Computed values

Formula, Space group, Functional, Remark, Result
ZnAs2, P43212, r2SCAN, no self-trapped carrier was found, hole self-trapping energy 0.00 eV
GaS, Pnnm, r2SCAN, no self-trapped carrier was found, hole self-trapping energy 0.00 eV
CsSc(SeO3)2, P63, r2SCAN+rVV10, -, hole self-trapping energy 0.846 eV; depth of the self-trapped hole's level 2.05 eV
Sn6SiO8, P63mc, r2SCAN, -, hole self-trapping energy 0.30 eV; depth of the self-trapped hole's level 0.82 eV
LuBiS3, Pnma, r2SCAN, no self-trapped carrier was found, hole self-trapping energy 0.00 eV
ordered Mg0.75Zn0.25Se, Pmn21, r2SCAN, no self-trapped carrier was found, hole self-trapping energy 0.00 eV
AgCd2AlTe4, I-4, r2SCAN+rVV10, no self-trapped carrier was found, hole self-trapping energy 0.00 eV
CuInTeS, Cc, r2SCAN+rVV10, no self-trapped carrier was found, hole self-trapping energy 0.00 eV
Cu2MgSnSe4, I-4, r2SCAN+rVV10, no self-trapped carrier was found, hole self-trapping energy 0.00 eV
Ba3Zr2O7, I4/mmm, r2SCAN, -, hole self-trapping energy 0.53 eV; depth of the self-trapped hole's level 1.59 eV
Hf2(CN2)N2, P-3m1, r2SCAN, no self-trapped carrier was found, hole self-trapping energy 0.00 eV
CsYSe2, R-3m, r2SCAN, no self-trapped carrier was found, hole self-trapping energy 0.00 eV
β-NbON, -, r2SCAN, no self-trapped carrier was found, hole self-trapping energy 0.00 eV
MgAl2O4 spinel, -, r2SCAN, -, hole self-trapping energy 0.67 eV; depth of the self-trapped hole's level 2.09 eV
RbY2AgS4, Cmcm, r2SCAN+rVV10, no self-trapped carrier was found, hole self-trapping energy 0.00 eV
NaC6H3O5N2·H2O, C2, r2SCAN+rVV10, no self-trapped carrier was found, hole self-trapping energy 0.00 eV
CO, Pnma, r2SCAN+rVV10, no self-trapped carrier was found, hole self-trapping energy 0.00 eV
zinc blende Ge0.5Si0.5, -, r2SCAN+rVV10, no self-trapped carrier was found, hole self-trapping energy 0.00 eV
Mg2PN3, Cmc21, r2SCAN, no self-trapped carrier was found, hole self-trapping energy 0.00 eV
LiInTeSe, Cc, r2SCAN+rVV10, no self-trapped carrier was found, hole self-trapping energy 0.00 eV
BiAlTeO6, P312, r2SCAN+rVV10, no self-trapped carrier was found, hole self-trapping energy 0.00 eV
SrCa2F6, I4/mmm, r2SCAN+rVV10, -, hole self-trapping energy 1.758 eV; depth of the self-trapped hole's level 4.50 eV
CaBiTaO5, P1, r2SCAN, -, hole self-trapping energy 0.50 eV; depth of the self-trapped hole's level 1.36 eV
HfNF, P21/c, r2SCAN, no self-trapped carrier was found, hole self-trapping energy 0.00 eV
Rb2SrNb2O7, Fmm2, r2SCAN, -, hole self-trapping energy 0.69 eV; depth of the self-trapped hole's level 1.87 eV; depth of the level of a hole self-trapped on O 1.87 eV
KGeP, P63mc, r2SCAN+rVV10, no self-trapped carrier was found, hole self-trapping energy 0.00 eV
Mg2HgS3, Cmc21, r2SCAN, -, hole self-trapping energy 0.20 eV; depth of the self-trapped hole's level 1.16 eV
ordered Hf0.25Zr0.75O2, P1, r2SCAN, -, hole self-trapping energy 0.40 eV; depth of the self-trapped hole's level 1.25 eV; depth of the level of a hole self-trapped on O 1.25 eV
metanatrolite (Na2Al2Si3O10), C2, r2SCAN, -, hole self-trapping energy 1.251 eV; depth of the self-trapped hole's level 3.30 eV
Sc6TeO12, R-3, r2SCAN, -, hole self-trapping energy 0.67 eV; depth of the self-trapped hole's level 1.96 eV; depth of the level of a hole self-trapped on O 1.96 eV
ScAlCO, P63mc, r2SCAN, no self-trapped carrier was found, hole self-trapping energy 0.00 eV
CuMg2InS4, Pmn21, r2SCAN, -, hole self-trapping energy 0.04 eV; depth of the self-trapped hole's level 0.15 eV